Q: What does HSE06 on r2SCAN geometries give for a Zn atom (bonded to 3 O and 1 H; to 4 O without the defect; 1.81 Å from the defect) at an O vacancy holding two H (charge +2; as one H on metal and a hydroxyl; the missing O was bonded to 1 In and 3 Zn; nearest metals Zn at 2.0 Å, Zn at 2.3 Å, Zn at 2.4 Å, In at 2.4 Å and Zn at 3.2 Å) in amorphous InZnO_x (In/Zn = 1/3) (remark: such values missed their lab check; a learned potential made the glass)?
A: The ⁶⁷Zn quadrupolar coupling constant C_Q is 29.2 MHz.

Q: What does r2SCAN+rVV10 give for a surface Mo atom (bonded to 10 Mo, and to O of the adsorbate; 0.1 Å above the adsorbate-free surface's top heavy atom) beside intact adsorbed BuOH on bare Mo(110) (coverage 0.89 per nm²)?
A: The shortest Mo-Mo bond distance is 2.72 Å, the maximum Mo–Mo bond length is 3.18 Å and the surface–adsorbate Mo–O bond length is 2.23 Å.